Q: What does HSE06 on r2SCAN+rVV10 geometries give for hexagonal 2H-WS2 (P63/mmc) with W sites 3.12% occupied by Nb (5.7×10²⁰ dopants/cm³) (bulk layered material, ordered neutral dopants, lattice constants fixed at pristine r2SCAN+rVV10 values, SOC neglected) (remark: not checked against measurements)?
A: The E_V − E_F (undoped host with the same number of holes in jellium) is 0.395 eV.

Task: estimate the LAK on r2SCAN geometries result for SiGe:Ga (F-43m, N_Ga = 8.7×10²⁰ cm⁻³, 3.7% of Ge sites) (atomically ordered alloy, neutral dopants on a regular lattice, r2SCAN cell of the dopant-free crystal, SOC off) (remark: not checked against measurements).
Answer: E_V − E_F (undoped host with the same number of holes in jellium) 0.320 eV